Calculated properties

| Formula | Space group | Functional | Result |
|---|---|---|---|
| Ba<sub>2</sub>ScZrO<sub>6</sub> | Fm-3m, #225 | DFT-r2SCAN | μ_0M_s 0.079 T; spin polarization at E<sub>F</sub> -99 % |
| TiPdZn | P-62m, #189 | DFT-r2SCAN | magnetization M 0.22 Bohr magnetons per atom |
| C<sub>8</sub>H<sub>2</sub>O<sub>4</sub>Br<sub>4</sub> | C2/m, #12 | r²SCAN+rVV10 | mean atoms-in-molecules (AIM) basin volume for C 8.6 Å^3; mean atoms-in-molecules (AIM) basin volume for H 1.4 Å^3; mean atoms-in-molecules (AIM) basin volume for O 17.6 Å^3; mean atoms-in-molecules (AIM) basin volume for Br 34.0 Å^3 |
| Ta2Nb5Mo | I4/mmm | DFT-r2SCAN | shear modulus G 28.8 GPa; E-modulus 82.2 GPa; Poisson's coefficient ν 0.43; density ρ 10.8 g/cc; B 192 GPa; A<sub>U</sub> 2.7 |
| ScPdSn<sub>2</sub> | P4/mmm, #123 | DFT-r2SCAN | plasma frequency 5.65 eV; Fermi velocity v<sub>F</sub> (rms) 7.30 ×10⁵ m/s; bulk resistivity × electron mean free path 11.8 ×10⁻¹⁶ Ω m²; minimum plasma frequency 5.53 eV; maximum plasma energy ħω_p 5.88 eV; ρ<sub>0λ</sub> along the best axis 10.5 ×10⁻¹⁶ Ω m² |
| Ca<sub>8</sub>IrGa<sub>2</sub> | C2/m, #12 | DFT-r2SCAN | electronic density of states N(E<sub>F</sub>) with SO coupling 0.73 per eV per atom |
| Sc<sub>3</sub>PdAl<sub>3</sub>Ge<sub>2</sub> | P-62m, #189 | DFT-r2SCAN | formation energy per atom -0.84 eV per atom |
| CaHf(PO<sub>4</sub>)<sub>2</sub> | C2/m, #12 | DFT-r2SCAN | m*<sub>DOS</sub> (electrons) 1.5 m_0; effective DOS N<sub>c</sub> (T = 300 K) 4.8e+19 per cm³; energy separation to the next conduction band 0.61 eV; m<sub>h</sub> 4.5 m_0; m<sub>h</sub>* (DOS) 11 m_0; effective density of states in the valence band at room temperature 9.2e+20 per cm³ |